First-principles data

At the DFT-PBEsol level, a cubic SrSi2(001) slab (4.9 Å thick film) shows a surface energy per unit area of 0.92 J/m².

According to PET-OMat-S (machine-learned potential), the (110) surface of rock-salt InN (space group Fm-3m) (8.2 Å film) has a surface energy per unit area of 1.41 J/m².

At the DFT-PBEsol level, a Cu3Au-type ZrIr3(111) slab (4.6 Å thick film) (remark: doubtful: it includes the strain energy of another functional's geometry) shows a surface energy per unit area of 2.63 J/m².

At the DFT-PBE level, a scheelite-type LuVO4(001) slab (space group I4_1/a, No. 88) (8.2 Å thick film) (remark: doubtful: it includes the strain energy of another functional's geometry) shows a surface energy per unit area of 0.59 J/m².